Within DFT-PBEsol, the (110) surface of ZrTiSi2 (space group Pmn21) (9.7 Å film) is found to have an E_surf of 2.09 J/m2.

TaTiGe2Si2 (space group F222, No. 22) was studied in PET-OMat-S (machine-learned potential) (remark: without LO-TO splitting), where its top zone-centre optical mode equals 359 cm-1.